We ran PBEsol on a (0001) film of TaAlSi (about 11 Å thick, with Ga for the outermost Al) and found that its work function Φ is 4.02 eV. When the (100) surface of MgTi2Ir2 (P4/mbm) (11.1 Å film) is calculated with BEEF-vdW, the work function Φ is 4.12 eV. When an YTaN₂(112̄0) slab (P6₃/mmc) (7.9-Å-thick slab) is calculated with r2SCAN+SOC, the work function Φ is 3.23 eV. We ran PBEsol on the (001) surface of Sc6Ru5Ag (Immm) (13.5 Å film) and found that its work function Φ is 4.11 eV. We ran HISS on a MgNi₆Ge₆(101̄1) slab (P6/mmm) (3.8-Å-thick slab) and found that its work function Φ is 4.75 eV. When a PtCu₂(001) slab (I4₁/amd) (5.6-Å-thick slab) is calculated with HSE06, the work function Φ is 5.25 eV. We ran PBEsol on the (10-11) surface of Ag2CuAl2 (R-3m) (4.9 Å film) and found that its work function Φ is 4.38 eV. When a RhSn₂(110) slab (Fm3̄m) (11.2-Å-thick slab) is calculated with HSE06, the work function Φ is 4.51 eV. We ran HSE06 on an AuAsTe(100) slab (P1̄) (11.8-Å-thick slab) and found that its work function Φ is 4.89 eV. We ran r2SCAN+rVV10 on a CaSc₄Ni₅(110) slab (P4/mmm) (9.0-Å-thick slab) and found that its work function Φ is 3.41 eV. We ran HSE06 on a MnAu₂Ag(100) slab (I4̄m2) (4.0-Å-thick slab) and found that its work function Φ is 4.44 eV. We ran optPBE-vdW on a (100) film of Ba₂TaAs₃ (≈13-Å-thick layer with the outermost As substituted by Bi, indices in the ordered crystal's lattice basis) and found that its work function Φ is 2.92 eV. We ran HISS+SOC on a (110) film of TiRuRhZn (about 9 Å thick, with silver in place of the outermost rhodium) and found that its work function Φ is 4.71 eV. We ran MVS on an YAuSi(112̄0) slab (P6₃mc) (6.4-Å-thick slab) and found that its work function Φ is 4.33 eV. When a BaAg₅Zn₂(010) slab (Immm) (7.6-Å-thick slab) is calculated with WC, the work function Φ is 3.15 eV. We ran vdW-DF-C09 on the (001) surface of BaCuSn2 (Cmcm) (6.9 Å film) and found that its work function Φ is 3.57 eV.